Calculated properties

Compound, Symmetry, System, Theory, Remark, Specific surface energy [J m⁻²]
tetragonal CuLa3(110) surface, P4/mmm, 5.1 Å thin film, LDA, doubtful: it includes the strain energy of another functional's geometry, 0.88
Bi3AsS3, P21/m, "(010) surface, 8.2 Å film", HSE06, -, 0.23
rhombohedral GaIn8Mg6(0001) surface, R-3, 12.2 Å thin film, OFR2, doubtful: it includes the strain energy of another functional's geometry, 0.44
trigonal Ge2LaNi2Zr(11-20) surface, P-3m1, 8.3 Å thin film, HISS, doubtful: it includes the strain energy of another functional's geometry, 1.75